DFT results

Formula & Space group & Functional & Remark & E$_{f}$ [eV/atom] \\
\hline
BaAgHgGa3 & P63/mmc & PBEsol & - & -0.30 \\
hexagonal Mg$_{4}$IrPdGe$_{2}$ & P-6m2 & PBEsol & - & -0.48 \\
tetragonal CoRuCuAl$_{3}$ & I4/mmm & PET-OMat-S (machine-learned potential) & - & -0.52 \\
Mg4La4Bi3SbO2 & Amm2 & LDA & doubtful: it includes the strain energy of another functional's geometry & -1.38 \\
BaMgIn3Ga & P3m1 & SOGGA11 & - & -0.34 \\
monoclinic NaHfZr$_{2}$O$_{6}$ & Cm & PBEsol & - & -3.13 \\
trigonal SrMgAg$_{2}$Zn$_{2}$ & P-3m1 & OFR2 & doubtful: it includes the strain energy of another functional's geometry & -0.22 \\
monoclinic Cu$_{2}$In$_{2}$Te$_{3}$S & C2 & optPBE-vdW & - & -0.33 \\